Computed values

InAlWO₆ in P3̄1c, #163; r2SCAN; formation energy per atom -2.48 eV/atom